At the GAM level, a neutral Ga antisite on the Rh site (GaRh) (14-fold site) in GaRh5Sc2B2 in P4/mbm (40-atom supercell, referenced to the pure elements) (remark: doubtful: it includes the strain energy of another functional's geometry) shows an E_form of 1.92 eV. At the SevenNet-l3i5 (machine-learned potential) level, a neutral vacant Co site (VCo) in AuCo2S4 in I41/amd (28-atom supercell, referenced to the pure elements) shows an E_form of 2.77 eV. At the r2SCAN level, a neutral Ga antisite on the Ag site (GaAg) in GaAg2Mg6 in P-3m1 (36-atom supercell, referenced to the pure elements) shows an E_form of 0.24 eV. At the SevenNet-0 (machine-learned potential) level, a neutral Li interstitial defect (Li(i)) in stillwellite-type PbBPO5 (24-atom supercell, referenced to the pure elements) shows an E_form of -0.84 eV. At the SevenNet-0 (machine-learned potential) level, a neutral vacant Mg site (VMg) (site 1 of 2) in Zn4Mg2S5Se in Cm (36-atom supercell, referenced to the pure elements) shows an E_form of 4.31 eV. According to PET-OMat-S (machine-learned potential), a neutral Zn antisite on the Mg site (ZnMg) (site 1 of 2) in ZnMgSiO4 in C2/m (28-atom supercell, referenced to the pure elements) has an E_form of 2.99 eV. According to PBEsol, a neutral Ru vacancy in V2Ru3Ir3 in P-6m2 (24-atom cell, from the pure elements) has an E_form of 2.49 eV. At the r2SCAN level, a neutral vacant Al site (VAl) (next to 1 As and 3 Sb) in ordered Ga0.75Al0.25As0.75Sb0.25 in R3m (48-atom supercell, referenced to the pure elements) shows an E_form of 2.07 eV.